Compound, Case, Theory, Remark, E_act with respect to the molecule's most favorable state next to the bond [eV]
amorphous SrTiO3, "reaction Ti-O + NH3 → Ti-NH2 + H-O of one molecule with one Ti-O bond, at one 1.78 Å bond picked as typical, with the attacked Ti bonded to 4 O, and the leaving O to 1 Ti and 3 Sr at angles of 99°, 108° and 133° to the bond", PBE0-D3(BJ) on r²SCAN+rVV10 geometries, "barely checked against measurements; a learned potential made the glass; other bonds change too; probably about 0.2 eV too low, to judge by coupled cluster on molecules; the search is unsure in glasses with a metal; includes the molecule's move from another atom, where it may react more easily; the attacked bond doesn't fully break", 1.58